First-principles data

trigonal In₂AlAs₃ (indium aluminum arsenide) (No. 156); PBEsol; formation energy -0.26 eV/atom
Sb2SSeI2 (Pmn21); optB88-vdW (remark: doubtful); hole mass (harmonic mean over directions) 1.072 m_e